Computed values

amorphous InGaZnO4, O atom (of a hydroxyl; neighbours Ga at 2.09 Å (which has 5 O), In at 2.11 Å (5 O), Zn at 2.23 Å (5 O); H at 0.991 Å; 0.99 Å from the defect) at interstitial H (charge +1; as a hydroxyl; nearest metals In at 2.5 Å, Ga at 2.6 Å, Ga at 2.7 Å, Zn at 2.7 Å and In at 3.0 Å) by DFT (r2SCAN) (remark: such values missed their lab check; a learned potential made the glass) -> quadrupole coupling C_Q of ¹⁷O -4.73 MHz, field-gradient asymmetry η 0.85